Simulation summary

| Compound | Symmetry | Case | Theory | Remark | Result |
|---|---|---|---|---|---|
| reaction Ru(EtCp)(dmpd)* → Ru(dmpd)* + (EtCp)* on Ru(0001) precovered with 7.5 CO per nm² | - | 1.59 nm² cell, dmpd: 2,4-dimethylpentadienyl | r2SCAN+rVV10//rev-vdW-DF2 | the same calculation in rev-vdW-DF2 missed its lab check on clean surfaces' barriers; a lower path may have been missed; any barrier to entering the layer is left out; the saddle is mainly another motion than the bond's breaking | energy of the activated complex relative to the reactant in the gas phase -1.32 eV |
| gaseous GaMe2(hmds) | - | name: (bis(trimethylsilyl)amido)dimethylgallium | ωB97M-V//ωB97X-D3(BJ) | - | energy change of the cation on relaxation from the neutral geometry -0.63 eV |
| a-In-Zn-O (cation ratio In:Zn = 1:2) | - | In atom (bonded to 5 O; 3.65 Å from the defect) at an O vacancy holding one H (charge +1; as H on metal; the missing O was bonded to 2 In and 2 Zn; nearest metals Zn at 2.0 Å, In at 2.1 Å, Zn at 2.1 Å, In at 2.5 Å and Zn at 2.9 Å) | DFT (r2SCAN) | such values missed their lab check, which had only other elements; a learned potential made the glass; the sign means little, as η is near 1 | C_Q(¹¹⁵In) -108 MHz; quadrupolar asymmetry parameter ηQ 0.94 |
| bare tetragonal SrTiO3(001), TiO2-ended | - | etch step *OH + *OH → *O + H2O(g) (H2O forming from OH and a neighbouring OH; once the site has reacted with 2 HCl), 1.21 nm² cell | rev-vdW-DF2//r2SCAN+rVV10 | not checked against measurements; other bonds change too; the initial surface may have a lower form | reaction energy to separated products at the most favorable site found 1.27 eV |
| Si(111)–OH at 100% coverage of the Si atop sites | - | band of the bend of OH bonded to Si (mixed with the motion of the slab's own bonds; Si-O stretch of OH bonded to Si; 9 modes per cell), cell area 1.2 nm² | r2SCAN+rVV10 | not checked against measurements; an idealized termination | per-cell infrared absorption intensity for light polarized normal to the surface 320 km/mol |
| reaction Rh(CH2CHCH2)(CO)2* → Rh(CO)2* + CH2CHCH2* on Si-terminated MnP-type RhSi(011) (axes b < a < c) precovered with 3.8 N(CH3)2 per nm² | - | surface cell area 1.58 nm² | harmonic transition-state theory on optB88-vdW//rev-vdW-DF2 | the same calculation in rev-vdW-DF2 missed its lab check on clean surfaces' barriers; the saddle is mainly another motion than the bond's breaking; may be too fast, as any rise to the separated fragments isn't counted | lg(k_fwd/s⁻¹) at 200 °C 8.2; lg(k_fwd/s⁻¹) at 300 °C 9.3; lg(k_fwd/s⁻¹) at 400 °C 10.0; log10 of the reactive sticking probability at 300 °C, assuming no blocking by the layer 0.0 |
| CuAu-I ordered InGaAs2 | P-4m2 | Sn on In's site next to a vacancy of In, an ordered alloy, in its lowest form at each charge | hybrid DFT (HSE06) | not checked against measurements | formation energy change ΔE_form at the VBM for defect charge -1 and a -1.5% hydrostatic change in cell volume -174 meV; formation energy change ΔE_form at the VBM for defect charge -1 and a +1.5% hydrostatic change in cell volume 151 meV; change in defect formation energy at -2% biaxial strain in the (001) plane for charge state -1, with the Fermi level at the VBM -466 meV; formation energy at -1% strain under uniaxial stress along [100] (tetragonal axes) relative to the unstrained crystal, charge state -1, energetically most favourable orientation, Fermi level at the valence band maximum -189 meV; formation energy at +1% strain under uniaxial stress along [100] (tetragonal axes) relative to the unstrained crystal, charge state -1, energetically most favourable orientation, Fermi level at the valence band maximum 18 meV |
| SnS-type Janus monolayer Ge2SSe having Ge–S atoms on the top face and Ge–Se atoms on the bottom face | - | zigzag-polarized form, at the polar phase's lattice | DFT (r2SCAN) | not checked against measurements; the gap closes away from the polar form, so it's sensitive to the k-mesh | total energy with respect to the polar structure 866.62 meV per 4-atom cell |
| O vacancy near the interface of SiO2 on Si0.25Ge0.75(001) at its own lattice constant | - | 0.1 Å into the Si0.25Ge0.75 from interface 1, total charge 0, reaction: Si-Si + H2 → Si-H + H-Si | DFT (r2SCAN) | one path at one site in one model; may include a change elsewhere in the stack; the reactants have a lower arrangement; not checked against measurements | ETS − EIS 2.17 eV; energy of the final state relative to the initial state 0.17 eV |
| reaction Al(C2H5)2(hfac)* → Al(C2H5)2* + hfac* on Al/Cu-terminated η2-CuAl(001) (axes b < c < a) | - | hfac: hexafluoroacetylacetonate | rev-vdW-DF2 | this method missed its lab check; a lower path, on which other bonds change too, may exist; only an estimate, as no saddle converged | activation energy from the adsorbed reactant 1.72 eV; energy of the activated complex relative to the reactant in the gas phase -1.15 eV |
| C diffusing outward at the Si/Ti-terminated (131) surface of TiSi2 in the C54 structure | - | axes a < b < c, 1.4 C atoms/nm², from its most stable site 2.15 to 4.3 Å deep to that up to 2.15 Å deep | RPBE + harmonic transition-state theory on rescaled rev-vdW-DF2 geometries and vibrations | not checked against measurements | log10 of the rate coefficient in 1/s at 200 °C 7.1; log10 of the rate coefficient in 1/s at 300 °C 8.1; log10 of the rate coefficient in 1/s at 400 °C 8.9 |
| clean GaN(000-1)-2×2 with Ga adatoms | - | reaction SiH2Cl2(g) → SiH2Cl* + Cl* (dissociative adsorption; SiH2Cl goes to the N rest atom and Cl to the Ga adatom) at an adatom and the nearest rest atom (bare Ga and bare N), 1.05 nm² cell | r2SCAN+rVV10 | - | zero-point energy correction to the adsorption energy before reaction 0.02 eV; ΔZPE of reaction (separated reactants → product) 0.05 eV |